Computed values

| Formula | Case | Method | Remark | Result |
|---|---|---|---|---|
| low-density amorphous InGaZnO₄ (5.24 g/cm³) | Ga atom (bonded to 4 O; 2.71 Å from the defect) at interstitial H (charge -1; as a hydroxyl; nearest metals Ga at 2.5 Å, Ga at 2.7 Å, In at 2.7 Å, Ga at 3.3 Å and Zn at 3.3 Å) | HSE06 on r2SCAN geometries | such values missed their lab check; a learned potential made the glass; metals trap two of the electrons, and in HSE06 such forms are almost never as stable as charge +1; includes a lasting rearrangement of the glass | ⁷¹Ga NMR quadrupolar coupling parameter C_Q 7.2 MHz |
| amorphous mixed oxide of indium, gallium and zinc in the atomic proportions 2:1:1 | Ga atom (bonded to 4 O; 3.61 Å from the defect) at an O vacancy holding one H (charge -1; as H on metal; the missing O was bonded to 2 In and 2 Zn; nearest metals Zn at 1.5 Å, In at 2.1 Å, In at 2.2 Å, Zn at 2.4 Å and In at 3.4 Å) | LAK on r2SCAN geometries | such values missed their lab check; a learned potential made the glass; it may ionize in a larger cell; metals trap two of the electrons, and in HSE06 such forms are almost never as stable as charge +1 | ⁷¹Ga NMR quadrupolar coupling parameter C_Q 16.7 MHz |
| amorphous In-Ga oxide (In:Ga = 1:5) | Ga atom (bonded to 4 O at 1.84 to 1.90 Å), defect-free, quenched sample 1 | r2SCAN with semicore states | such values missed their lab check; a learned potential made the glass | ⁷¹Ga NMR quadrupolar coupling parameter C_Q 22.5 MHz |
| amorphous mixed oxide of indium, gallium and zinc in the atomic proportions 3:1:1 | Ga atom (bonded to 4 O; 3.96 Å from the defect) at interstitial H (charge -1; as H on metal; nearest metals Zn at 1.7 Å, In at 1.9 Å, Zn at 2.5 Å, Ga at 3.0 Å and In at 3.1 Å) | r²SCAN | such values missed their lab check; a learned potential made the glass; usually not the lowest form at this charge | ⁷¹Ga NMR quadrupolar coupling parameter C_Q 15.3 MHz; η_Q 0.86 |
| amorphous mixed oxide of indium, gallium and zinc in the atomic proportions 1:4:1 | Ga atom (bonded to 4 O; to 5 O without the defect; 2.28 Å from the defect) at an O vacancy (charge +2; the missing O was bonded to 3 Ga; nearest metals Ga at 1.8 Å, Ga at 2.1 Å, Ga at 2.3 Å, In at 2.8 Å and Ga at 3.3 Å) | LAK on r2SCAN geometries | such values missed their lab check; a learned potential made the glass; includes a lasting rearrangement of the glass | ⁷¹Ga NMR quadrupolar coupling parameter C_Q 17.7 MHz |
| glassy Ga₂O₃ | Ga atom (bonded to 4 O; to 5 O without the defect; 3.52 Å from the defect) at an O vacancy holding one H (charge -1; as H on metal; the missing O was bonded to 3 Ga; nearest metals Ga at 1.5 Å, Ga at 1.7 Å, Ga at 2.2 Å, Ga at 2.9 Å and Ga at 3.4 Å) | HSE06 on r2SCAN geometries | such values missed their lab check; a learned potential made the glass; metals trap two of the electrons, and in HSE06 such forms are almost never as stable as charge +1; includes a lasting rearrangement of the glass | ⁷¹Ga NMR quadrupolar coupling parameter C_Q 18.3 MHz |
| amorphous In-Ga-Zn oxide (In:Ga:Zn = 1:3:2) | Ga atom (bonded to 4 O; 3.73 Å from the defect) at interstitial H (charge -1; as a hydroxyl; nearest metals Ga at 2.4 Å, In at 2.7 Å, In at 2.8 Å, Ga at 3.1 Å and Zn at 3.4 Å) | r²SCAN | such values missed their lab check; a learned potential made the glass; metals trap two of the electrons, and in HSE06 such forms are almost never as stable as charge +1 | ⁷¹Ga NMR quadrupolar coupling parameter C_Q 12.2 MHz; η_Q 0.51 |
| amorphous mixed oxide of indium, gallium and zinc in the atomic proportions 2:2:1 | Ga atom (bonded to 4 O at 1.84 to 1.90 Å), defect-free, quenched sample 8 | r²SCAN | such values missed their lab check; a learned potential made the glass; the sign means little, as η is near 1 | ⁷¹Ga NMR quadrupolar coupling parameter C_Q 10.1 MHz; η_Q 0.90 |
| amorphous In-Ga-O with In:Ga = 3:1 | Ga atom (bonded to 5 O at 1.87 to 2.02 Å), defect-free, quenched sample 1 | r2SCAN with semicore states | such values missed their lab check; a learned potential made the glass | ⁷¹Ga NMR quadrupolar coupling parameter C_Q 18.0 MHz |
| amorphous mixed oxide of indium, gallium and zinc in the atomic proportions 1:3:6 | Ga atom (bonded to 4 O; 3.43 Å from the defect) at interstitial H (charge +1; as a hydroxyl; nearest metals Zn at 2.5 Å, Zn at 2.7 Å, In at 2.7 Å, Zn at 2.7 Å and Ga at 2.8 Å) | r²SCAN | such values missed their lab check; a learned potential made the glass; includes a lasting rearrangement of the glass | ⁷¹Ga NMR quadrupolar coupling parameter C_Q 20.6 MHz; η_Q 0.36 |
| amorphous In-Ga oxide (In:Ga = 1:1) | Ga atom (bonded to 5 O at 1.85 to 2.18 Å), defect-free, quenched sample 2 | r²SCAN | such values missed their lab check; a learned potential made the glass; the sign means little, as η is near 1 | ⁷¹Ga NMR quadrupolar coupling parameter C_Q -21.5 MHz; η_Q 0.90 |
| amorphous mixed oxide of indium, gallium and zinc in the atomic proportions 1:2:1 | Ga atom (bonded to 4 O; 2.65 Å from the defect) at interstitial H (charge -1; as H on metal; nearest metals Ga at 1.5 Å, Ga at 2.7 Å, In at 2.8 Å, Ga at 3.0 Å and Ga at 3.0 Å) | HSE06 on r2SCAN geometries | such values missed their lab check; a learned potential made the glass; usually not the lowest form at this charge; includes a lasting rearrangement of the glass; the sign means little, as η is near 1 | ⁷¹Ga NMR quadrupolar coupling parameter C_Q -14.9 MHz |